We ran DFT-PBEsol on Sc₅InN₆ (space group Pmmm) and found that its volume is 11 Å³/atom.